Computed values

| Formula | Symmetry | Case | Functional | Result |
|---|---|---|---|---|
| Mg₂Cd₂S₃Se | R3m | - | PET-OMAD-S (machine-learned potential) | V/N 24.5 Å³ per atom |
| Ca₄Ag₄Bi₃Sb | I4mm | - | DFT (PBEsol) | lowest zone-centre optic mode frequency (negative when imaginary) 19.48 cm^-1 |
| RuH3 | Pm-3m | on the lattice of FeH3 | MACE-MPA-0 (machine-learned potential) | G_Hill 189.1 GPa; E_VRH 506.8 GPa; single-crystal elastic constant C11 1063 GPa; single-crystal elastic constant C12 260.9 GPa; single-crystal elastic constant C44 108.2 GPa; νH 0.340 |
| InYAl₂N₄ | P3m1 | -3% biaxial strain in the (0001) plane | DFT (PBEsol) | calculated band gap Eg 1.24 eV |
| K₂TlPO₄ | Imm2 | - | MGGAC | threshold energy for strong absorption (10 per micrometer) 4.745 eV; spectral reflectance at 589 nm 7.566 %; refractive index at 589 nm 1.759; optical constant k at λ = 589 nm 0.000; refractive index at 193 nm 1.784; optical constant k at λ = 193 nm 0.829 |
| AuCu2Sn3 | P63/mmc | - | HSE06 hybrid DFT | mean density of states in a window of roughly ±0.4 eV centred on EF 0.261 states/eV per atom |
| Ta₂IrAl₃ | P6₃/mmc | at 8 GPa | r2SCAN meta-GGA | lattice parameter along the a axis 5.065 Å; cell parameter along the c axis 7.947 Å; theoretical density 11.95 g cm⁻³; mean nearest-neighbour distance 2.604 Å; minimum first-shell coordination distance d_min of Ta 2.848 Å; first-shell Ta bond distance (max.) 3.133 Å |
| A15 Mo₃Pt | - | at 10 GPa | DFT (PBEsol) | mean density of states in a window of roughly ±0.2 eV centred on EF 0.963 states/eV per atom |